Computed values

## MoP [P-6m2], Au on P's site
optB86b-vdW on r2SCAN geometries results
remark: not checked against measurements
defect formation energy of dissolved Au, chemical potentials fixed by bulk Au and bulk P: 3.42 eV

## beta-trisilicon tetranitride [P6₃/m, #176], vanadium-for-Si substitution, +1 charge state, 1 × 10²⁰ defects per cm³, excluding scattering by free carriers, isotropic average
HSE06 (partly with r2SCAN force constants) + T-matrix and Boltzmann transport results
remark: the same calculation in r2SCAN missed its lab check on dopants that give free carriers; the defect's scattering is probably a little low; this method makes the pure crystal's conductivity far too high
lattice thermal conductivity κL at 200 K: 188 W/(m K)
lattice thermal conductivity κL at 400 K: 93.8 W/(m K)
lattice thermal conductivity κL at 600 K: 63.0 W/(m K)

## H-terminated Si₀.₅Ge₀.₅(100)-(2×1) with one H per dimer atom, etch step (*Ge)2(*SiH)Ge• + FNO(g) → (*Ge)2(*SiH)GeF + NO(g) (the dangling bond taking F from FNO), A_cell = 1.22 nm²
HSE06-D3(BJ)//r2SCAN+rVV10 results
remark: its k-points omit Γ, so the gap may be too wide; one random arrangement of the alloy
calculated energy gap Eg of the thin slab with its surface states prior to the reaction: 1.24 eV
slab HOMO energy vs. vacuum before the reaction step: -5.15 eV
position of the slab's lowest empty level prior to reaction, with the vacuum level set to zero: -3.92 eV
calculated thin-slab band gap including surface states after the reaction step and removal of any gaseous product: 2.04 eV
highest occupied orbital energy ε_HOMO of the slab relative to E_vac (post-step, any volatile product removed): -5.60 eV
lowest unoccupied energy level of the slab relative to vacuum after the reaction step and removal of any gaseous product: -3.56 eV

## HfZrO4 [Pc], N on O's site next to Sr on Hf's site, polar orthorhombic phase, Hf and Zr in alternate (001) planes, charge -1, on the O site with 2 Hf at 2.12 to 2.24 Å and 2 Zr at 2.15 to 2.26 Å, atom: Hf with 6 O at 2.00 to 2.25 Å and 1 N at 2.12 Å, 2.1 Å from the defect
r2SCAN meta-GGA results
QTAIM atomic charge of Hf in the ground state: 2.58 e
change in Hf Bader charge relative to the perfect crystal: -0.08 e

## rearranged form of amorphous SiO2 with OH, recoil ejection of Si(OH) from the surface, kick along the outward normal to the group Si(OH) as a whole, which has 3 Si-O bonds to the surface and whose Si lies 1.69 Å below the highest atom, 1.45 nm² cell at 0 K, one trajectory after a recoil of 25.65 eV
r2SCAN molecular dynamics results
remark: a learned potential made the glass
kinetic energy of the Si(OH) centre-of-mass motion normal to the surface after 55.2 fs: 4.12 eV
kinetic energy of the Si(OH) centre-of-mass motion normal to the surface after 66.03 fs: 3.62 eV
kinetic energy of the Si(OH) centre-of-mass motion normal to the surface after 80.16 fs: 3.20 eV

## gaseous IrF4, name: iridium tetrafluoride
binary-encounter-Bethe (BEB) theory on G0W0 levels//ωB97X-D3(BJ) results
remark: not checked against measurements
total electron-impact ionization cross section at 200 eV: 8.72 Å²
total electron-impact ionization cross section at 500 eV: 5.76 Å²
total electron-impact ionization cross section at 1000 eV: 3.67 Å²

## amorphous indium gallium zinc oxide with an atomic ratio of In:Ga:Zn = 2:3:1, O atom (bonded to 2 Ga and 1 Zn; 3.38 Å from the defect) at interstitial H (charge +1; as a hydroxyl; nearest metals Ga at 2.3 Å, In at 2.6 Å, In at 2.7 Å, In at 2.9 Å and In at 2.9 Å)
HSE06 on r2SCAN geometries results
remark: such values missed their lab check; a learned potential made the glass
¹⁷O C_Q: 5.64 MHz

## antiparallel MgBr₂/HfSe₂ heterobilayer (MgBr₂ on top) at the midpoint between the AbC AcB and AbC BaC stackings, stacking sequence read from the bottom up, capital letters denote anions, lattice-matched by strain
optB86b-vdW results
remark: not checked against measurements; sensitive to the choice of valence shells
energy referenced to the AbC AcB stacking order: 15.69 meV per unit cell
interlayer spacing d (between the facing atomic planes): 3.316 angstrom

## the reaction SiH3CH3* → CH3* + SiH3* on Si-terminated CoSi2(111) precovered with 3.6 CO per nm², 1.12 nm² cell
rev-vdW-DF2 results
carbon-silicon distance in the activated complex (bond being broken): 2.45 angstrom
magnitude of the imaginary frequency at the transition state in the rigid-slab approximation: 237 cm-1
Bader charge on the adsorbate in the transition state (net): -0.09 e
zero-point vibrational energy correction to the forward reaction barrier: -0.02 eV

## Si(100)-(2×1), with one H on each dimer atom, C atom (in C5H5Ni; bonded to H, 2 C and Ni; one of 5 alike) of the adsorbed product of the step Si-H* + NiCp2 → Si-Ni(C5H5)* + CpH, coverage 0.85 per nm²
r2SCAN on r2SCAN+rVV10 geometries results
remark: the product may have lower forms
Q_Bader of C (ground state): -0.15 e
highest minus lowest initial-state C 1s core-level shift (CLS) among like atoms: 0.42 eV

## gas-phase ligand exchange NiCl2 + SiH3N(CH3)2 → Ni(N(CH3)2)Cl + SiH3Cl
CCSD(T)//ωB97X-D3(BJ) results
remark: not checked against measurements; a large T1 diagnostic
reaction enthalpy ΔHr (298 K): 15.2 kJ/mol

## amorphous In-Ga-Zn oxide (In:Ga:Zn = 1:3:2), Zn atom (bonded to 4 O and 1 H; to 4 O without the defect; 2.08 Å from the defect) at an O vacancy with one H 3.6 Å away (charge -1; as H on metal; the missing O was bonded to 1 Ga and 3 Zn; the metals nearest to the vacant site are Zn at 1.2 Å, Ga at 1.6 Å, Zn at 2.4 Å, Ga at 3.0 Å and Ga at 3.5 Å)
r2SCAN meta-GGA results
remark: such values missed their lab check; a learned potential made the glass; metals trap two of the electrons, and in HSE06 such forms are almost never as stable as charge +1
QCC C_Q for Zn-67: 27.6 MHz
asymmetry parameter of the nuclear quadrupole interaction: 0.18

## aqueous conversion of [Hf(C5H7NO4)(OH)2(H2O)2] (pentagonal bipyramidal, singlet, ligand bound by 1 amine N and 2 carboxyl O) to [Hf(C5H8NO4)(OH)3(H2O)] (octahedral, singlet, ligand bound by 2 carboxyl O, protonated at amine N), balanced by liquid water; ligand, in any protonation state: L-glutamate
ωB97M-V/SMD//B3LYP-D4 with 12 explicit outer waters and a learned potential's vibrations results
remark: not checked against measurements; unsure by about 10 kJ/mol
Gibbs energy change under standard-state conditions at 25 °C: 25.0 kJ/mol

## C-type yttrium sesquioxide, Va_Y, 6-fold O-coordinated Y site, mean distance 2.28 Å, total magnetic moment 1 μB for q = -2 and 0 μB for q = -3
HISS results
remark: one charge is never the lowest (negative U); such values missed their lab check
vertical emission energy for recombination of a conduction band electron with the defect in charge state -2: 2.73 eV
Franck-Condon photoionization energy for electron release from charge -3: 5.61 eV

## antipolar orthorhombic (Pbca) ZrO2 with Ca on 6.25% of the cation sites and compensating vacancies on 3.12% of the O sites, clamped to the polar phase's (111) plane at 0% biaxial strain, in its own lowest orientation, one quasi-random Zr30Ca2O62 cell
HSE06 on r2SCAN+rVV10 geometries results
remark: not checked against measurements; the polar phase is strongly distorted
energy relative to the polar o-phase (Pca2_1) film: -6.9 meV per formula unit

## α-aluminum(III) oxide [R-3c, #167], Ga_Al–La_Al pair, net charge 0 e
r2SCAN meta-GGA results
remark: such values missed their lab check
initial-state O 1s core-level binding energy shift relative to the pristine crystal for an atom 3.9 Å from the defect center (higher value of 2 inequivalent site types at that distance): -0.03 eV
initial-state chemical shift of the oxygen 1s binding energy for one atom 4.3 Å from the centre of the defect, referenced to the perfect lattice: 0.32 eV

## gas-phase dissociative electron attachment e⁻ + Ti(C5Me5)H3 → Ti(C5Me5)H2 + H⁻
B2GP-PLYP-D3(BJ)//ωB97X-D3(BJ) results
remark: not checked against measurements
thermochemical reaction threshold ΔE(0 K): 2.00 eV

## out-diffusion of hydrogen at the stepped (10-15) surface of ruthenium, the least strongly bound of 9.9 H/nm² adsorbed atoms (10 per cell), the others staying on the surface, from its preferred site 2.15 to 4.3 Å below the surface up to its preferred site in the top 2.15 Å, without quantum tunnelling
BEEF-vdW + harmonic transition-state theory on rescaled rev-vdW-DF2 geometries and vibrations results
remark: not checked against measurements
log₁₀[k(200 °C)/s⁻¹]: 5.2
log₁₀[k(300 °C)/s⁻¹]: 6.5
log₁₀[k(400 °C)/s⁻¹]: 7.5

## a shorted capacitor of tetragonal (P4mm) KNbO3 (001) between TiN(001) electrodes, 17 cation planes thick, ending in KO, rock-salt TiN strained to fit the film, started as one domain
r2SCAN+rVV10 results
remark: not checked against measurements
lower principal value of the electrode's lattice-mismatch strain when fitted to the film (positive if stretched): -6.0 %
maximum in-plane principal strain applied to the electrode to match the film (positive for tension): -6.0 %

## amorphous ternary oxide containing indium and zinc in a mole ratio of 1 to 1, O atom (of those within 4 Å) whose 1s level changes most at an O vacancy (charge +2)
r2SCAN with half a core hole results
remark: such values missed their lab check; a learned potential made the glass; some sites aren't minima in HSE06; some sites include a lasting rearrangement of the glass
E_centroid (O K-edge XAS, 528–548 eV, 1 eV broadening, calibrated to expt. ZnO peak, avg. of the 9 sites bonded to 2 In + 2 Zn): 538.37 eV
center of gravity of the O K-edge absorption from 528 to 548 eV (mean of the 4 sites coordinated to 3 In, 1 eV broadening, energy scale calibrated to the measured ZnO peak): 538.24 eV
E_centroid (O K-edge XAS, 528–548 eV, 1 eV broadening, calibrated to expt. ZnO peak, avg. of the 8 sites bonded to 3 In + 1 Zn): 538.22 eV
E_centroid (O K-edge XAS, 528–548 eV, 1 eV broadening, calibrated to expt. ZnO peak, avg. of the 6 sites bonded to 1 In + 3 Zn): 538.73 eV
O K-edge XANES onset energy shift with respect to the same atom in the defect-free host, 32-site average: -0.19 eV
O K-edge XANES onset shift vs. the same atom without the defect (min of 32 sites): -1.11 eV

## 3-atom rhenium nucleus on the surface of monolayer MoS₂, most stable configuration found, no reaction with the surface
DFT (PBEsol) results
remark: the same calculation in r2SCAN+rVV10 missed its lab check; the intact adatom is only metastable; rests on an intact structure that is metastable against reacting with the surface
island binding energy per atom with respect to well-separated adatoms (> 0 if bound): 2.29 eV

## otherwise hydrogen-covered AlN(0001) surface, reaction In(CH3)3(g) + NH2* → NH(In(CH3)2)* + CH4(g) (exchange with a surface group; the two bonds swap partners) at a surface Al atom, H coverage of 3/4 monolayer, adjacent Al-H group, surface supercell of 1.00 nm²
r2SCAN+rVV10 results
remark: not checked against measurements; other bonds change too; the surface rearranged as it relaxed
reaction energy from separated reactants to separated products: -2.24 eV
energy of the adsorbed products relative to the separated reactants, before desorption: -2.41 eV
desorption energy E_des (gaseous product): 0.18 eV

## the reaction cyclo[C(O)CCH2CHCHCHCHCH]* → cyclo[C(O)CCH2CHCHCCHCH]* + H* on Rh(100)
r2SCAN+rVV10//rev-vdW-DF2 results
remark: the same calculation in rev-vdW-DF2 missed its lab check
reaction barrier measured from the adsorbed reactant: 0.49 eV

## hydrogen-terminated germanium (100)-(2×1) with one hydrogen atom at each end of every dimer, gain peak (mostly the antisymmetric deformation of CH3 bonded to C) in the infrared difference spectrum (after less before, reacting groups only, field normal to the surface, 20 cm-1 line width) of the step Ge-H* + Hf(NEtMe)4 → Ge-NEtMe* + HfH(NEtMe)3, 1.3 nm² per periodic cell
r2SCAN+rVV10 results
remark: not checked against measurements; the product may have lower forms
IR intensity gain per cell, expressed as a single line of equal peak height: 3.9 km/mol